Computed values

formula & system & method & remark & mean surface-adsorbate C-Cu bond length [Å] & mean surface-adsorbate N-Cu bond length [Å] & mean Bader charge summed over the atoms of a molecule's largest adsorbed fragment [e] & Δμ$_{z}$ of the cell relative to the uninhibited surface, with z along the outward normal and positive meaning positive end outward [e Å] \\
\hline
bare Cu(111) & inhibitor layer of bis(dimethylamino)dimethylsilane (bound by SiMe2(NMe2)2 → SiC6H17N2* + ½ H2), 1.48 nm² cell, 0.7 molecules per nm² & r²SCAN+rVV10 & this layer may not form & 2.19 & 2.21 & -0.24 & 1.10 \\